Computed values

Zn2RhSc3 (Cmmm, No. 65) / r²SCAN / G-modulus 50 GPa / Young's modulus (Y) 128 GPa
VTi2O4 (Fdd2, No. 43) / r2SCAN+U / G-modulus 86 GPa / Young's modulus (Y) 221 GPa
AlAgGeO4 (R3c, No. 161) / r²SCAN / G-modulus 21 GPa / Young's modulus (Y) 56 GPa
post-perovskite PtCaO3 / r²SCAN / G-modulus 81 GPa / Young's modulus (Y) 209 GPa
CaTa2N4 (Ama2) / r²SCAN / G-modulus 111 GPa / Young's modulus (Y) 269 GPa
Ga3CuMg3 (C2/m, No. 12) / r²SCAN / G-modulus 29 GPa / Young's modulus (Y) 75 GPa
HgMg2 (Pnma, No. 62) / PBEsol / G-modulus 18 GPa / Young's modulus (Y) 49 GPa
NbNdCa2O6 (Pc, No. 7) / r²SCAN / G-modulus 68 GPa / Young's modulus (Y) 176 GPa
Cs2P2S6 (Immm) / r2SCAN+rVV10 / G-modulus 7 GPa / Young's modulus (Y) 17 GPa
Nb2Ta3B6 (Cmmm, No. 65) / r²SCAN / G-modulus 224 GPa / Young's modulus (Y) 536 GPa
BaN3Cl (P21/m, No. 11) / r²SCAN / G-modulus 19 GPa / Young's modulus (Y) 49 GPa
AlZn2Ti2 (I4/mmm, No. 139) / r²SCAN / G-modulus 64 GPa / Young's modulus (Y) 162 GPa